DFT results

Within PBEsol, the band of the umbrella of CH3 bonded to Ge (one mode per cell) at the reacting site after the step SiH3CH3(g) → SiH3* + CH3* (at neighbouring atoms of two dimers in one row (bare Ge and bare Ge)) on otherwise H-covered Si(001)-2×1 (2.4 nm² cell) (remark: not checked against measurements; the product may have lower forms) is found to have an infrared intensity (per cell, field normal to the surface) of 2.1 km/mol.